Simulation summary

crystal & system & theory & remark & result \\
\hline
Ru(0001) (clean surface) & surface Ru atom (bonded to 9 Ru, and to Cl of the adsorbate; level with the adsorbate-free surface's top heavy atom; one of 2 alike) beside the adsorbed product of the step BCl3 → BCl2* + Cl*, coverage 0.99 per nm² & r²SCAN ΔSCF on r²SCAN+rVV10 geometries & its lab check passed, but had no case like this; the product may have lower forms & Fermi-referenced Ru 3d5/2 XPS binding energy calibrated to a single measured peak 279.75 eV; Ru 3d5/2 binding energy shift relative to the substrate peak -0.25 eV; initial-state contribution to the Ru 3d5/2 core-level shift relative to the substrate peak -0.20 eV; screening component of the substrate-referenced ruthenium 3d5/2 binding-energy shift -0.05 eV \\
clean RuAl(110) & surface Ru atom (bonded to 6 Al and 4 Ru, and to S of the adsorbate; 0.1 Å above the adsorbate-free surface's top heavy atom; one of 2 alike) beside intact adsorbed SO2, coverage 1.00 per nm² & PBEsol ΔSCF on r²SCAN+rVV10 geometries & its lab check passed, but had no case like this; its calibration, in a metal, may not carry over & Fermi-referenced Ru 3d5/2 XPS binding energy calibrated to a single measured peak 278.85 eV \\